amorphous phase of InGaZnO4 (270 K/ps quench), Ga atom (bonded to 5 O at 1.83 to 2.03 Å), defect-free, quenched sample 1 / r2SCAN with semicore states (remark: such values missed their lab check; a learned potential made the glass) / quadrupole coupling C_Q of ⁷¹Ga: -10.7 MHz
amorphous oxide with a metal composition of In:Ga:Zn = 1:3:2, Ga atom (bonded to 4 O; 3.44 Å from the defect) at interstitial H (charge -1; as a hydroxyl; nearest metals Ga at 2.5 Å, Zn at 2.5 Å, Ga at 2.6 Å, In at 3.0 Å and Zn at 3.4 Å) / HSE06 on r2SCAN geometries (remark: such values missed their lab check; a learned potential made the glass; metals trap two of the electrons, and in HSE06 such forms are almost never as stable as charge +1) / quadrupole coupling C_Q of ⁷¹Ga: -13.6 MHz
amorphous InGaO_x (In/Ga = 1/5), Ga atom (bonded to 4 O; 3.69 Å from the defect) at an O vacancy holding two H (charge 0; as two H on metals; the missing O was bonded to 1 In and 3 Ga; nearest metals Ga at 2.1 Å, Ga at 2.1 Å, In at 2.3 Å, Ga at 2.8 Å and In at 3.5 Å) / LAK on r2SCAN geometries (remark: such values missed their lab check; a learned potential made the glass) / quadrupole coupling C_Q of ⁷¹Ga: 31.0 MHz
amorphous oxide with a metal composition of In:Ga:Zn = 2:2:1, Ga atom (bonded to 4 O; to 5 O without the defect; 3.69 Å from the defect) at interstitial H (charge -1; as a hydroxyl; nearest metals Ga at 2.3 Å, In at 2.5 Å, In at 2.7 Å, In at 2.9 Å and Zn at 3.2 Å) / DFT (r2SCAN) (remark: such values missed their lab check; a learned potential made the glass; metals trap two of the electrons, and in HSE06 such forms are almost never as stable as charge +1) / quadrupole coupling C_Q of ⁷¹Ga: -17.4 MHz / field-gradient asymmetry η: 0.53
Ga2O3 (amorphous), Ga atom (with a share of the trapped electrons; neighbours O at 1.90, 1.93, 2.08 and 2.19 Å; nearest metal Ga at 2.42 Å; 1.79 Å from the defect) at an O vacancy (charge 0; the missing O was bonded to 3 Ga; nearest metals Ga at 1.3 Å, Ga at 1.8 Å, Ga at 1.9 Å, Ga at 3.2 Å and Ga at 3.4 Å) / HSE06 on r2SCAN geometries (remark: such values missed their lab check; a learned potential made the glass; includes a lasting rearrangement of the glass; the sign means little, as η is near 1) / quadrupole coupling C_Q of ⁷¹Ga: -16.1 MHz / field-gradient asymmetry η: 0.93
amorphous oxide with a metal composition of In:Ga:Zn = 2:1:1, Ga atom (bonded to 4 O and 1 H; to 5 O without the defect; 1.71 Å from the defect) at interstitial H (charge -1; as H on metal; nearest metals Ga at 1.7 Å, Ga at 1.7 Å, Ga at 2.8 Å, Ga at 3.1 Å and Zn at 3.3 Å) / LAK on r2SCAN geometries (remark: such values missed their lab check; a learned potential made the glass; usually not the lowest form at this charge) / quadrupole coupling C_Q of ⁷¹Ga: 12.0 MHz